Simulation summary

One impact of a neutral 15 eV Ar atom on silicon (100) (clean p(2×2) buckled-dimer starting surface, added fluorine coverage 13.5 nm⁻²) (0° incidence, aimed 0.1 Å from the midpoint of the widest opening between the uppermost atoms, line of flight 1.44 Å from a F atom lying 0.5 Å beneath the top and 0.89 Å from a Si atom lying 3.5 Å beneath the top, T_slab = 0 K, depths below the topmost host atom (negative above)) was studied in r2SCAN molecular dynamics (remark: one trajectory, not a mean), where its kinetic energy of the target slab 289.8 fs into the simulation equals 4.89 eV and its kinetic energy of the target slab 331.8 fs into the simulation equals 4.14 eV. Within r2SCAN molecular dynamics, one impact of a neutral 50 eV Ar atom on pristine TiN(100) (incidence angle 0°, b = 1.08 Å from the topmost N and b = 1.12 Å from Ti 0.2 Å below the top, T_slab = 0 K, depth below the uppermost host atom, negative above) (remark: one trajectory, not a mean) is found to have a kinetic energy of the target slab 31.8 fs into the simulation of 21.17 eV, a kinetic energy of the target slab 97.5 fs into the simulation of 15.05 eV, a kinetic energy of the target slab 138 fs into the simulation of 16.74 eV, a kinetic energy of the target slab 160.3 fs into the simulation of 14.99 eV, a kinetic energy of the target slab 194.3 fs into the simulation of 12.85 eV and a kinetic energy of the target slab 236.7 fs into the simulation of 12.14 eV.